At the HSE06 level, Ta on Sn's site next to Zn on Sn's site in rutile SnO2 in P42/mnm (charge 0, spin 1/2, about Cs symmetry, nucleus: Sn with 6 O at 2.01 to 2.08 Å, 4.7 Å from the atom with the most spin) (remark: the isotropic part lacks core polarization) shows a smallest-magnitude principal value of the ¹¹⁹Sn hyperfine tensor of 14.4 MHz, an A(¹¹⁹Sn) principal value (middle in magnitude) of 14.5 MHz and a tin-119 hyperfine tensor eigenvalue with the largest absolute value of 15.4 MHz.
According to r²SCAN, an O atom (bonded to 4 Zn; 3.71 Å from the defect) at an O vacancy (charge +2; the missing O was bonded to 2 Ga and 1 Zn; nearest metals Ga at 1.6 Å, Ga at 2.0 Å, Zn at 2.4 Å, Ga at 3.3 Å and Zn at 3.3 Å) in amorphous In-Ga-Zn oxide (In:Ga:Zn = 1:3:6) (remark: such values missed their lab check; a learned potential made the glass; includes a lasting rearrangement of the glass) has a C_Q(¹⁷O) of 2.01 MHz and an asymmetry parameter of the nuclear quadrupole interaction of 0.15.
At the harmonic transition-state theory on optB88-vdW//rev-vdW-DF2 level, the surface reaction SiOC(CH3)(CHC(CH3)(O))(ads) → acac(ads) + Si(ads) on Ir(100) (acac: acetylacetonate) (remark: the same calculation in rev-vdW-DF2 missed its lab check on barriers; the barrier may be too low, as DFT didn't follow the whole path) shows a log10 of the forward rate coefficient in s⁻¹ at 200 °C of 7.5, a log10 of the forward rate coefficient in s⁻¹ at 300 °C of 8.4, a log10 of the forward rate coefficient in s⁻¹ at 400 °C of 9.0 and a lg(k_rev/s⁻¹) at 300 °C, site-normalised, unit coverages of 6.5.
At the r2SCAN with HSE06 band edges level, the C interstitial (C_i) in ordered ZnSe0.25S0.75 in P-43m (chemically ordered alloy) (remark: a lower state may be missing) shows a max. stable charge state q of 2 e and a lowest thermodynamically stable charge state of -1 e.
At the LAK on r2SCAN geometries level, a Ga atom (bonded to 4 O at 1.82 to 1.87 Å) (the lower in coupling of 2 such) in Ga2O3 in the amorphous state (quenched, defect-free, sample ID 5) (remark: such values missed their lab check; a learned potential made the glass) shows a quadrupole interaction constant C_Q of the ⁷¹Ga nucleus of 7.6 MHz.
At the DD-PBE0 on HSE06 geometries level, Ga on Zr's site next to Ga on Zr's site in monoclinic ZrO2 in P21/c (charge -1, spin 1/2, about C1 symmetry, nucleus: O with 2 Zr at 2.02 to 2.04 Å and 1 Ga at 2.07 Å, 2.56 Å from the atom with the most spin) (remark: this charge is never the stable one) shows a ¹⁷O Fermi contact term of -7.63 MHz, an anisotropic ¹⁷O hyperfine coupling constant b (A∥ = a + 2b) of -8.43 MHz, a ¹⁷O quadrupole coupling constant of -0.87 MHz and a ∫(ρ↑ − ρ↓) dV over the atom's Voronoi cell of 0.047 electrons.
According to LAK on r2SCAN geometries, a Zn atom (bonded to 4 O; 3.82 Å from the defect) at an O vacancy (charge 0; the missing O was bonded to 4 Zn; nearest metals Zn at 1.7 Å, Zn at 1.8 Å, Zn at 2.0 Å, Zn at 3.1 Å and Zn at 3.3 Å) in non-crystalline Ga-Zn oxide of metal composition Ga:Zn = 1:2 (remark: such values missed their lab check; a learned potential made the glass; the sign means little, as η is near 1) has a zinc-67 quadrupolar coupling C_Q of 15.8 MHz.
At the r2SCAN ΔSCF on r2SCAN+rVV10 geometries level, an F atom (bonded to Si of the surface) of reacted F2 (split into CH3F (with CH3 from the slab, with no bond to the surface) and F (on Si)) on CH3–Si(111) with 100% coverage of the atop sites (coverage = 0.87/nm2) (remark: other products may be lower) shows a F 1s BE (vs. E_vac of the adsorbate-free surface, one-point calibration to experiment) of 689.48 eV.
According to r2SCAN+rVV10//rev-vdW-DF2, the reaction AlH(hfac)* → Al(hfac)* + H* on Al/Cu-terminated η2-CuAl(001) (axes b < c < a) (hfac: hexafluoroacetylacetonate) (remark: the same calculation in rev-vdW-DF2 missed its lab check) has an ETS − EIS, with the adsorbed reactant as initial state of 1.18 eV.
According to HISS, a regular Ge-Ge bond with added 2 H near the interface of GeO2 on Ge(001) (1.1 Å from interface 1 on the Ge side) (remark: one site in one model; not checked against measurements) has a passivation reaction energy ΔEr (products minus reactants, H2 molecules as the atom reservoir, EF at mid-gap of Ge) of 0.36 eV.
According to RPBE on r2SCAN geometries, Rh migration by the vacancy mechanism in TaB2 in P6/mmm (on Ta's site, paired with a vacancy of Ta) (remark: the same calculation in r2SCAN missed its lab check) has a Q at fixed vacancy concentration of 4.51 eV.
According to r²SCAN, a Zn atom (bonded to 5 O; to 4 O without the defect; 3.79 Å from the defect) at an O vacancy with one H 4.2 Å away (charge -1; as H on metal; the missing O was bonded to 1 In and 3 Zn; the metals nearest to the vacant site are Ga at 1.5 Å, In at 1.8 Å, Zn at 2.5 Å, Zn at 2.6 Å and Zn at 3.3 Å) in amorphous In-Ga-Zn oxide (In:Ga:Zn = 1:1:4) (remark: not checked against measurements; a learned potential made the glass; metals trap two of the electrons, and in HSE06 such forms are almost never as stable as charge +1; without the cell's charged background, about 0.2 eV higher per unit of positive charge; with the core hole its sign may differ) has an initial-state Zn 1s core-level shift (CLS) from the mean Zn binding energy in the defect-free film of 0.34 eV and an initial-state Zn 1s core-level shift (CLS) from the same atom's binding energy in the pristine structure of -0.05 eV.
At the r²SCAN level, Cr segregated to the (21-31) twin boundary of hcp Ru (Ru substitutional site, 1.7 Å off the boundary plane, 1 solute/0.93 nm²) (remark: this method missed its lab check) shows a segregation energy relative to a substitutional site in bulk Ru (negative = favorable segregation) of -0.22 eV.
According to HSE06 ΔSCF on r2SCAN+rVV10 geometries, a surface Si atom (bonded to F and 3 O, and to N of the adsorbate; 1.4 Å below the adsorbate-free surface's top heavy atom) beside intact adsorbed NH3 on amorphous SiO2 with 4.1 F per nm² (coverage 0.69 per nm²) (remark: its lab check passed, but had no case like this; one small patch, and a learned potential made the glass; the surface is metastable, as it has a lower form) has a Si 2p3/2 BE (vs. E_vac of the adsorbate-free surface, one-point calibration to experiment) of 109.75 eV and a Si 2p3/2 BE shift from the substrate signal of 0.18 eV.
At the r2SCAN+rVV10 level, a surface O atom (bonded to H and Ga, and to Ti of the adsorbate; 1.2 Å below the adsorbate-free surface's top heavy atom) beside the adsorbed product of the step O-TiCl3* + H2O → O-TiCl2(OH)* + HCl (earlier: TiCl4 binds at O-H and loses Cl as HCl) on amorphous InGaZnO4 with 6.9 OH per nm² (coverage 0.86 per nm²) (remark: one small patch, and a learned potential made the glass; the surface is metastable, as it has a lower form; the product may have lower forms) shows an O–H bond length of 0.97 angstrom, an O–Ga bond length of 1.99 angstrom and a bond length between surface O and adsorbate Ti of 2.01 angstrom.
At the r²SCAN level, tungsten segregated at the Ir(111)∥TiN(001) coincidence interface (interfacial solute density of one atom per 1.02 nm², 16:11 surface cells in coincidence at 4.3°, TiN side strained by 3.6% and 0.3%) (remark: this method missed its lab check; an idealized interface, with no sites tried inside the TiN) shows a change in Griffith work of interfacial separation per solute atom (Rice-Wang, negative if embrittling), solute on the iridium fracture surface of -0.18 eV and a change in the Griffith work of interfacial separation due to the solute (solute on the Ir fracture surface) of -0.03 J/m2.
According to r²SCAN, an Os-for-Hf substitution (Os_Hf) in m-hafnia (in the q = -2 charge state) (remark: such values missed their lab check, which had only other elements; the frozen core may make Hf's shifts 10 to 20% too large) has an initial-state shift in Hf 4f core-electron binding energy (ΔCEBE) from its perfect-crystal value, for a single atom 2.9 Å from the defect center of -0.56 eV, a Hf 4f binding energy shift from the defect-free crystal in the initial-state approximation, for one atom 3.3 Å from the defect centre (lower value of 2 site types at this distance) of -0.51 eV, an initial-state chemical shift of the hafnium 4f binding energy, referenced to the perfect lattice, for the atom with the higher value of 2 distinct kinds lying 3.3 Å from the centre of the defect of -0.38 eV, an initial-state shift in Hf 4f core-electron binding energy (ΔCEBE) from its perfect-crystal value, for a single atom 3.4 Å from the defect center of -0.41 eV, a Hf 4f binding energy shift from the defect-free crystal in the initial-state approximation, for one atom 3.6 Å from the defect centre (lower value of 2 site types at this distance) of -0.53 eV and an initial-state chemical shift of the hafnium 4f binding energy, referenced to the perfect lattice, for the atom with the higher value of 2 distinct kinds lying 3.6 Å from the centre of the defect of -0.46 eV.
At the r2SCAN+rVV10 on rescaled r2SCAN geometries level, diffusion of interstitial B in Al3 Ni2 in P-3m1 (in its equilibrium configuration B kicks out a host Ni atom and occupies its site) (remark: not checked against measurements; the lowest interstitial has a host atom off its site, which may take a high barrier to reach; in the undisturbed crystal it would dissolve less, bind to vacancies more strongly and perhaps move faster; reaching this path from the most stable site may cost more) shows a classical (001) in-plane migration barrier (no ZPE) of 0.93 eV and a diffusion barrier in the (001) plane with r2SCAN zero-point correction of 0.93 eV.
At the optB88-vdW//rev-vdW-DF2 level, the reaction Ni(CH2CHCH2)(Cp)* → Ni(CH2CHCH2)* + (Cp)* on Al-terminated NiAl(100) (remark: this method puts whole depositions too far uphill) shows a reaction energy with each species adsorbed separately of -1.22 eV.
According to HSE06, a Ba-for-Al substitution (Ba_Al) in ordered Ga0.125Al0.875N in Cm (atomically ordered alloy, substitution at the 2a Wyckoff site, 4 neighbouring N atoms, average site–N distance 1.90 Å, atoms exchanged with the pure elements) (remark: a lower state may be missing; not checked against measurements) has a formation energy ΔEf with the Fermi level at the center of the bandgap of 6.63 eV, a lowest-formation-energy charge state at midgap of -1 e, an E_form at the VBM (q = +2) of 6.44 eV, an E_form at the VBM (q = +1) of 6.93 eV, an E_form at the VBM (q = 0) of 7.67 eV and an E_form at the VBM (q = -1) of 9.24 eV.
According to LAK on r2SCAN geometries, an O atom (bonded to 4 Zn; 2.89 Å from the defect) at an O vacancy (charge 0; the missing O was bonded to 4 Zn; nearest metals Zn at 1.6 Å, Zn at 1.7 Å, Zn at 1.8 Å, Zn at 2.0 Å and Zn at 3.4 Å) in non-crystalline In-Zn oxide of metal composition In:Zn = 1:5 (remark: such values missed their lab check; a learned potential made the glass) has a C_Q(¹⁷O) of 1.96 MHz.
According to LAK on r2SCAN geometries, a Zn atom (bonded to 4 O; 3.84 Å from the defect) at interstitial H (charge +1; as a hydroxyl; nearest metals In at 2.6 Å, In at 2.7 Å, In at 2.7 Å, In at 2.8 Å and In at 2.9 Å) in non-crystalline In-Zn oxide of metal composition In:Zn = 1:1 (remark: such values missed their lab check; a learned potential made the glass) has a zinc-67 quadrupolar coupling C_Q of 10.1 MHz.
According to r2SCAN ΔSCF, the P–Be complex (P_N–Be_i) in hexagonal gallium(III) nitride (charge +2, atom: Ga with 3 N at 1.89 to 2.03 Å, 1 P at 2.20 Å and 1 Be at 2.59 Å, 2.2 Å from the defect) (remark: such values missed their lab check, which had only other elements) has a Ga 2p core-level binding energy shift from the defect-free crystal of 0.86 eV, an initial-state contribution to the Ga 2p core-level shift relative to the perfect crystal of 1.13 eV and a final-state contribution to the Ga 2p core-level shift relative to the perfect crystal of -0.27 eV.
At the HSE06 level, Au on Al's site in α-Al2O3 in R-3c (charge +1, spin 1/2, about C1 symmetry, nucleus: Al with 6 O at 1.82 to 2.02 Å, 2.86 Å from the atom with the most spin) (remark: the isotropic part lacks core polarization) shows an aluminum-27 A-tensor principal value closest to zero of -5.61 MHz, a principal ²⁷Al hyperfine coupling of second-largest magnitude of -6.68 MHz and a ²⁷Al principal hyperfine constant Aii (largest in magnitude) of -7.26 MHz.
At the LC-ωPBE-D3(BJ)/SMD//B3LYP-D4 level, water attack on Si(SiH3)3-H (a cluster analogue of silicon) with Si–H bond rupture in aqueous media (+4 explicit H2O, pure H2O, associative) (remark: this method missed its lab check; the change with temperature is unreliable) shows a common logarithm of the transition-state theory (TST) rate per bond per second in pure water at 80 °C of -7.5 and a common logarithm of the transition-state theory (TST) rate per bond per second in pure water at 160 °C of -5.5.
At the LC-ωPBE-D3(BJ)/SMD//B3LYP-D4 level, the aqueous cleavage of the Si-O bond of Si(C(CH3)3)(OH)2-OSiH3 (a cluster model of a low-k film or a silane's monolayer) by HF2⁻ (extra explicit waters: 3, etchant: 1 M, mechanism: associative) (remark: this method missed its lab check; the change with temperature is unreliable) shows a log10 of the per-bond transition state theory rate in s⁻¹ at 80 °C in 1 M etchant of -0.7.
At the ωB97M-V/C-PCM//B3LYP-D4 level, the aqueous cleavage of the Si-Ge bond of SiH2-Ge on an edge of a ten-atom cage cut from silicon and capped with H, as on a (100) face, with Si elsewhere (a cluster model of SiGe) by F⁻ (extra explicit waters: 3, etchant: 1 M, mechanism: associative) (remark: this method missed its lab check; no saddle was found, so a constrained structure stands in for it) shows a relative free energy of TS2 at 25 °C (Si-Ge cleavage, separated reactants taken as zero) of 59.0 kJ/mol.
According to r2SCAN with semicore states, a Ga atom (bonded to 4 O at 1.84 to 1.95 Å) in non-crystalline Ga-Zn oxide of metal composition Ga:Zn = 2:1 (quenched, defect-free, sample ID 8) (remark: such values missed their lab check; a learned potential made the glass) has a quadrupole interaction constant C_Q of the ⁷¹Ga nucleus of 16.8 MHz.
At the r²SCAN level, a Ti-for-W substitution (Ti_W) in tungstenite (tungsten disulphide) in P63/mmc (polytype 2H, measured unit-cell dimensions, charge q = 0) shows an average Bader charge of 6 S atoms 2.4 Å from the defect center of -0.75 e, an average Bader charge of 6 W atoms 3.2 Å from the defect center of 1.36 e, a Bader atomic charge at a single S site (distance to defect centre: 3.9 Å) of -0.69 e and an average Bader charge of 2 S atoms 4.0 Å from the defect center of -0.69 e.
According to harmonic transition-state theory on r2SCAN+rVV10//rev-vdW-DF2, the dissociation of adsorbed SiI3OH into adsorbed SiI3 and OH on the Si-terminated Mo5Si3(110) surface (remark: the same calculation in rev-vdW-DF2 missed its lab check on barriers; the path may rise further; only an estimate, as no saddle converged) has a lg(k_rev/s⁻¹) at 300 °C, site-normalised, unit coverages of 2.5 and a log10 of the reactive sticking probability at 300 °C of -0.1.
According to ωB97X-D3(BJ), gaseous RhCp(CO)(thf)⁺ (doublet, cation of: carbonyl(cyclopentadienyl)(tetrahydrofuran)rhodium) has a net atomic charge of rhodium in the Hirshfeld scheme of 0.38 e, a net Hirshfeld charge on the C₅H₅ ligand of 0.24 e, a q_Hirshfeld(CO) of 0.07 e, a Hirshfeld group charge of tetrahydrofuran of 0.31 e, an unpaired spin population on rhodium from Hirshfeld analysis of 0.63 and a total Hirshfeld spin population of the C5H5 fragment of 0.28.
At the r2SCAN+rVV10 on rev-vdW-DF2 geometries level, an ordered monolayer of the sulfonic acid C6H6O3S (R-SO3H → RSO3* + H*, R = phenyl, H* on a surface anion) on bare (100)-oriented MgO surface (grafting density 3.25 molecules/nm², 2 per simulation cell) (remark: this kind of calculation missed its lab check; such changes were mostly too negative) shows a work function shift ΔΦ on coating (vacuum-level step, excluding band bending) of -0.45 eV.